Computed values

With DFT-LDA, we obtain for intermetallic Mn₂Co₂Al₃In (No. 69) (remark: doubtful: it includes the strain energy of another functional's geometry) a mixing energy relative to MnCoAl₂ and MnCoIn₂ in the P4/mmm structure of 83.60 meV/atom.